Simulation summary

Task: estimate the DFT-HSE06 result for trigonal Cu$_{3}$Ir$_{4}$Ge$_{2}$ [No. 164].
Answer: mean atomic volume 13.2 Å3/atom

Q: What does optB88-vdW give for cubic MnCo [No. 221]?
A: The mean atomic volume is 11.5 Å3/atom.

Task: estimate the DFT-r2SCAN result for tetragonal Ir$_{2}$PdGa$_{3}$ [No. 123] (+1.5% shear deformation between [100] and [001]).
Answer: min. optical phonon freq. at Γ (imag. as negative) 48.04 cm-1

Task: estimate the rMS-RPBEl result for trigonal TlCdRhBr$_{6}$ [No. 149].
Answer: calculated smallest valence-to-conduction band gap at the same k-point 1.929 eV

Q: What does DFT-r2SCAN give for NaHCl2 [Pnnm]?
A: The E$_{f}$ is -1.34 eV per atom.

Q: What does MACE-MPA-0 (machine-learned potential) give for trigonal Pd$_{2}$Tl$_{3}$ [No. 164]?
A: The min. optical phonon freq. at Γ (imag. as negative) is 44.73 cm-1.

Q: What does DFT-r2SCAN give for orthorhombic FeNi$_{5}$ [No. 65]?
A: The net magnetization is 1.10 μB/atom.

Q: What does MS-B86bl give for tetragonal CaAu$_{2}$Ag$_{2}$ [No. 139]?
A: The mean atomic volume is 21.4 Å3/atom.

Task: estimate the DFT (LDA) result for tetragonal V$_{2}$Ga [No. 139].
Answer: mean atomic volume 13.2 Å3/atom

Q: What does PET-OMat-S (machine-learned potential) give for trigonal Ca$_{2}$Zn$_{3}$ [No. 164] (remark: without LO-TO splitting)?
A: The highest-frequency Γ mode without LO–TO splitting is 205 cm-1.

Q: What does DFT-PBEsol give for tetragonal TiNbSn$_{2}$As$_{2}$ [No. 99]?
A: The min. optical phonon freq. at Γ (imag. as negative) is 48.63 cm-1.

Q: What does DFT-r2SCAN give for orthorhombic beryllium silicon nitride (under an applied pressure of 5 GPa)?
A: The calculated smallest valence-to-conduction band gap at the same k-point is 5.947 eV.